r2SCAN+rVV10 gives RbLiInI$_{3}$ (P2$_{1}$/m) a Bader volume averaged over Rb sites of 29.6 Å^3, a Bader volume averaged over Li sites of 4.1 Å^3, a Bader volume averaged over In sites of 34.2 Å^3 and a Bader volume averaged over I sites of 55.5 Å^3.